DFT results

## L10 TiRh
r²SCAN+rVV10 results
remark: the magnetic order is undecided
maximum atomic magnetic moment μ$_{max}$: 0.26 μB
magnetization: 0.00 T
absolute spin polarisation at the Fermi level: 0.00 %
energy advantage of parallel spin alignment over the best alternative arrangement: -1.6 meV per magnetic atom

## (221) L12 NdPt$_{3}$ surface
DFT (LDA) results
work function φ: 4.5 eV